Computed values

We ran HSE06 on a C(O) center in cubic Na₃SbO₃ [I4̄3m] and found that its E(0/-) - E_VBM is 3.53 eV, its E_CBM - E(0/-) is 0.56 eV, its E(-/2-) - E_VBM is 3.80 eV and its E_CBM - E(-/2-) is 0.28 eV.